Calculated properties

C54 TiGe₂ (Fddd); MS2; near-Fermi-level density of states (DOS, window half-width ≈ 0.4 eV): 0.360 states/eV per atom